[r2SCAN with HSE06 band edges] CoGa₃–c-BN (110) interface (remark: this method failed its lab check): electron barrier = 2.70 eV, hole barrier = 3.08 eV
[r2SCAN with HSE06 band edges] ZrSi₂–In₂AsP (110) interface (remark: this method failed a lab check: a barrier's change between two contacts on one III–V crystal; this method failed a lab check: a barrier's change between two nitrides or other such compounds on Si or Ge): electron barrier = 0.19 eV, hole barrier = 0.56 eV
[r2SCAN with HSE06 band edges] V₃Si–Si (001) interface, with Au segregation (remark: this method failed its lab check): electron barrier = 0.58 eV, hole barrier = 0.54 eV
[r2SCAN+rVV10 with HSE06 band edges] BaPd (010)/CdTe (110) (remark: this method failed a lab check: a barrier's change between two metals on one substrate): electron barrier = 0.23 eV, hole barrier = 1.06 eV
[r2SCAN+rVV10 with HSE06 band edges] W (110) deposited on Y₂SiO₅ (001): electron barrier = 2.98 eV
[r2SCAN+rVV10 with HSE06 band edges] HfH₂ (101)/InAs (110) (remark: this method failed a lab check: a barrier's change between two metals on one substrate): electron barrier = -0.39 eV, hole barrier = 0.68 eV
[r2SCAN with HSE06 band edges] NbGe₂–Ga₂AsSb (110) interface (remark: this method failed a lab check: a barrier's change between two contacts on one III–V crystal; this method failed a lab check: a barrier's change between two nitrides or other such compounds on Si or Ge): electron barrier = 0.24 eV, hole barrier = 0.17 eV
[r2SCAN+rVV10 with HSE06 band edges] MoB₂ (101̄4)/tetragonal BaTiO₃ (210) (remark: this method failed a lab check: a barrier's change between two metals on one substrate): electron barrier = 0.28 eV, hole barrier = 3.01 eV
[r2SCAN with hybrid band edges] amorphous Al0.9Si0.1O1.55 on monolayer WS2 (remark: a learned potential made the glass; this method failed its lab check): electron barrier = 1.955 eV, hole barrier = 3.457 eV
[r2SCAN with HSE06 band edges] YAu on O-terminated diamond(001) (remark: this method failed its lab check): electron barrier = 4.47 eV, hole barrier = 0.82 eV
[r2SCAN with HSE06 band edges] PdH on ZnO(10-10) (remark: this method failed its lab check): electron barrier = 0.15 eV, hole barrier = 2.35 eV
[r2SCAN with hybrid band edges] amorphous Ga₀.₅Ta₀.₅O₁.₄₅N₀.₃₆ on GaN (remark: a learned potential made the glass; this method failed a lab check: barrier for electrons): electron barrier = 1.384 eV
[r2SCAN with HSE06 band edges] NbPd₃–Ge (111) interface (remark: this method failed its lab check): electron barrier = 0.62 eV, hole barrier = 0.04 eV
[r2SCAN+rVV10 with HSE06 band edges] Ir (001) deposited on LaOBr (001): electron barrier = 1.88 eV
[r2SCAN+rVV10 with HSE06 band edges] As (0001)/monolayer ZrS₂ junction (remark: this method failed a lab check: a barrier's change between two contacts, against spectra): electron barrier = 0.277 eV, hole barrier = 1.709 eV
[r2SCAN with hybrid band edges] amorphous Ca₀.₈Ge₀.₂O₁.₂ on SiGe (remark: a learned potential made the glass; this method failed its lab check): electron barrier = 1.367 eV, hole barrier = 3.074 eV
[r2SCAN with HSE06 band edges] TiPt₃–4H-SiC (0001̄) interface (remark: this method failed its lab check): electron barrier = 0.93 eV, hole barrier = 2.21 eV
[r2SCAN with HSE06 band edges] Nb₄N₅–6H-SiC (0001) interface (remark: this method failed its lab check): electron barrier = 0.94 eV, hole barrier = 1.97 eV
[r2SCAN with HSE06 band edges] ScNiGa₂–CdZnTe₂ (110) interface (remark: this method failed its lab check): electron barrier = 0.35 eV, hole barrier = 1.13 eV
[r2SCAN with HSE06 band edges] Zr₂Rh–GaN (0001̄) interface (remark: this method failed its lab check): electron barrier = 1.09 eV, hole barrier = 2.07 eV
[r2SCAN with hybrid band edges, after melting in r2SCAN] amorphous Al₂O₃ on Si (remark: this method failed its lab check): electron barrier = 1.792 eV [experiment: the interface of Si with Al2O3 (amorphous): conduction band offset 2.2 eV (Al2O3's edge is the higher, film)]
[r2SCAN with HSE06 band edges] Mo on SiGe(110): electron barrier = 0.72 eV, hole barrier = 0.32 eV
[r2SCAN+rVV10 with HSE06 band edges] Fd-3m SrPd2(100) on Cmcm AgCuS(010) (remark: this method failed a lab check: a barrier's change between two metals on one substrate): electron barrier = 0.42 eV, hole barrier = 0.71 eV
[r2SCAN+rVV10 with HSE06 band edges] Na (110) deposited on tetragonal zirconia-type ZrO₂ (101): electron barrier = 0.53 eV
[r2SCAN with hybrid band edges] amorphous Si₀.₆Ti₀.₄O₂ on GaN (remark: a learned potential made the glass; this method failed a lab check: barrier for electrons): electron barrier = 2.056 eV
[r2SCAN+rVV10 with HSE06 band edges] Pt (111) deposited on B₂O₃ (011̄1): electron barrier = 4.20 eV
[r2SCAN with HSE06 band edges] TaN–InP (001) interface (remark: this method failed a lab check: a barrier's change between two contacts on one III–V crystal; this method failed a lab check: a barrier's change between two nitrides or other such compounds on Si or Ge): electron barrier = 0.30 eV, hole barrier = 1.03 eV
[r2SCAN with HSE06 band edges] Zr₅Si₃–Si (001) interface, with In segregation (remark: this method failed its lab check): electron barrier = 0.32 eV, hole barrier = 0.80 eV
[r2SCAN+rVV10 with HSE06 band edges] NbP (103)/MgGeO₃ (110) (remark: this method failed a lab check: a barrier's change between two metals on one substrate): electron barrier = 0.70 eV, hole barrier = 3.89 eV
[r2SCAN+rVV10 with HSE06 band edges] Pd (100)/monolayer PtS₂ junction (remark: this method failed a lab check: a barrier's change between two contacts, against spectra): electron barrier = 1.222 eV, hole barrier = 1.428 eV
[r2SCAN+rVV10 with HSE06 band edges] monolayer MoSSe (Se side down) on RuAl(110) (remark: this method failed a lab check: a barrier's change between two contacts, against spectra): electron barrier = 0.916 eV, hole barrier = 1.031 eV
[r2SCAN+rVV10 with HSE06 band edges] W₂C (010)/BaCO₃ (100) (remark: this method failed a lab check: a barrier's change between two metals on one substrate): electron barrier = 2.50 eV, hole barrier = 3.76 eV